Simulation summary

[r²SCAN molecular dynamics] (100) germanium substrate, originally bare with buckled dimers in a p(2×2) pattern, that has taken up 0.8 × 10¹⁴ O atoms cm⁻², recoil ejection of GeO from the surface, whole GeO group kicked away from the surface along its normal, ligands shared with neighbours included, 2 Ge-Ge and 1 O-Ge surface bonds, Ge 0.07 Å below the topmost atom, 1.28 nm² slab cell at 0 K, single trajectory, 5.461 eV recoil: largest displacement in the slab (as the GeO comes clear) = 0.92 Å